| Crystal | Symmetry | Case | Functional | Remark | Surface energy per unit area [J/m^2] |
|---|---|---|---|---|---|
| VTc6Ge(10-10) surface | P-6m2, hexagonal | - | r²SCAN | - | 2.11 |
| Be3AlTi4N7(01-12) surface | P3m1, trigonal | - | GGA-PBEsol | - | 2.05 |
| Pd6TeS8 | Fm-3m | (100) surface | r²SCAN+rVV10 | - | 0.71 |
| TiSeS(0001) surface | P-3m1, trigonal | - | r²SCAN+rVV10 | - | 0.18 |
| KSc3Te4 | R-3m | (10-11) surface | r²SCAN | - | 0.52 |
| Be2Ge5N8(100) surface | C2/m, monoclinic | - | r²SCAN | - | 1.18 |
| Mg2ZrS3(10-12) surface | P-3m1, trigonal | - | r²SCAN+rVV10 | - | 0.59 |
| (B2P3H12)(BF4) | P1, triclinic | (10-1) slab | r²SCAN+rVV10 | - | 0.18 |
| NaSr2MgRe2O9(203) surface | P4/mmm, tetragonal | - | r²SCAN | - | 1.01 |
| AgCd2InSb4 | Pc | (010) surface | r²SCAN | - | 0.36 |
| AgMg2AlTe4 | I-42m | (101) surface | r²SCAN | - | 0.40 |
| HgTe2(210) surface | Pa-3, cubic | - | r²SCAN+rVV10 | perhaps lowered by a distortion | 0.26 |
| Sr3WO6 | P21/c | (11-1) surface | r²SCAN | - | 0.99 |
| Ti3NbN4(10-12) surface | P63/mmc, hexagonal | - | r²SCAN | - | 2.03 |
| Sc3MgAl7Ge(113) surface | Pmmm, orthorhombic | - | r²SCAN | - | 1.19 |
| Cd3SiAs6(010) surface | Pnn2, orthorhombic | - | r²SCAN+rVV10 | - | 0.48 |
| BeSi7B55As7 | P1 | (010) surface | r²SCAN+rVV10 | may be polar | 3.00 |
| Na2ZnSn4Ge(102) surface | I-42d, tetragonal | - | r²SCAN | may be polar | 0.60 |
| Ir2B3 | P63/mmc | (10-12) surface | r²SCAN | - | 1.87 |
| NaZnSb (sodium zinc antimonide) | Pbca, orthorhombic | (010) slab | r²SCAN | - | 0.45 |
| LiLa2Mg16(11-20) surface | R3m, rhombohedral | - | r²SCAN | - | 0.86 |
| Dy3PbB(310) surface | Pm-3m, cubic | - | GGA-PBEsol | - | 1.38 |
| Nb3Cu(110) surface | P4/nmm, tetragonal | - | r²SCAN | - | 2.16 |
| Ba4Pd2Ge(100) surface | I-42d, tetragonal | - | r²SCAN | - | 0.42 |
| CaV4O11(10-1) surface | C2/m, monoclinic | - | r²SCAN | - | 0.28 |
| ZnPtO3(11-20) surface | R3c, rhombohedral | - | r²SCAN | - | 1.87 |
| Hg2Ga4GeSiP8(021) surface | P2, monoclinic | - | r²SCAN | - | 0.73 |
| MgSiAs2 (magnesium silicon arsenide) | C222, orthorhombic | (011) slab | r²SCAN | - | 0.69 |
| Ta2W3Si10(10-1) surface | C2/m, monoclinic | - | r²SCAN | - | 2.37 |
| Ho3Fe6Cu2Sn4(10-10) surface | P63mc, hexagonal | - | GGA-PBEsol | - | 1.45 |
| ZrRuSi2(021) surface | Cmcm, orthorhombic | - | r²SCAN | - | 1.60 |
| Ag2NOF7(001) surface | C2, monoclinic | - | r²SCAN+rVV10 | - | 0.17 |